Calculated properties

amorphous Ta0.59Ti0.31Hf0.1O2.295
functional: r2SCAN
remark: a learned potential made the glass
static dielectric constant: 21.436

amorphous BSiOxNy (B:Si = 58:42, O:N = 93:7)
functional: r2SCAN
remark: a learned potential made the glass
static dielectric constant: 3.791

amorphous Ge0.2Se0.71S0.09
functional: r2SCAN
remark: a learned potential made the glass
static dielectric constant: 7.494

amorphous La0.76Sc0.24O1.5
functional: r2SCAN
remark: a learned potential made the glass
static dielectric constant: 26.167

amorphous Si0.72Al0.28O1.86
functional: r2SCAN
remark: a learned potential made the glass
static dielectric constant: 4.582

amorphous Zn0.62In0.38O1.19
functional: r2SCAN
remark: a learned potential made the glass
static dielectric constant: 12.600

amorphous Si56Al44 oxynitride with 47% N
functional: r2SCAN
remark: a learned potential made the glass
static dielectric constant: 7.742

amorphous Hf0.56Ta0.2Si0.14La0.1O2.05
functional: r2SCAN
remark: a learned potential made the glass
static dielectric constant: 16.230

amorphous Zr0.53Hf0.26La0.21O1.895
functional: r2SCAN
remark: a learned potential made the glass
static dielectric constant: 23.139

amorphous Ta0.85La0.15O2.35
functional: r2SCAN
remark: a learned potential made the glass
static dielectric constant: 19.086

amorphous Nb0.63Ti0.37O2.315
functional: r2SCAN
remark: a learned potential made the glass
static dielectric constant: 26.343

amorphous Sn53In28Hf19 oxide
functional: r2SCAN
remark: a learned potential made the glass
static dielectric constant: 16.229

amorphous 46B2O3–54SiO2 (mol%)
functional: r2SCAN
remark: a learned potential made the glass
static dielectric constant: 3.825

amorphous In0.71Hf0.29O1.645
functional: r2SCAN
remark: a learned potential made the glass
static dielectric constant: 17.846

amorphous Ta68Si32 oxide
functional: r2SCAN
remark: a learned potential made the glass
static dielectric constant: 12.018

amorphous Si64B26La10 oxide
functional: r2SCAN
remark: a learned potential made the glass
static dielectric constant: 5.250

amorphous Zn0.39Sn0.34Ga0.27O1.475
functional: r2SCAN
remark: a learned potential made the glass
static dielectric constant: 13.618

amorphous Ge0.06As0.39Te0.55
functional: r2SCAN
remark: a learned potential made the glass
static dielectric constant: 20.058

amorphous Si0.56B0.23P0.16Ge0.05O1.965
functional: r2SCAN
remark: a learned potential made the glass
static dielectric constant: 3.889

amorphous Sn0.4Ga0.36Zn0.24O1.58
functional: r2SCAN
remark: a learned potential made the glass
static dielectric constant: 13.035

amorphous SiLaOxNy (Si:La = 77:23, O:N = 39:61)
functional: r2SCAN
remark: a learned potential made the glass
static dielectric constant: 12.365

amorphous Hf0.68Y0.32O1.84
functional: r2SCAN
remark: a learned potential made the glass
static dielectric constant: 18.398

amorphous HfLaMgOxNy (Hf:La:Mg = 52:39:9, O:N = 65:35)
functional: r2SCAN
remark: a learned potential made the glass
static dielectric constant: 22.157

amorphous SiBCaOxNy (Si:B:Ca = 78:14:8, O:N = 22:78)
functional: r2SCAN
remark: a learned potential made the glass
static dielectric constant: 8.351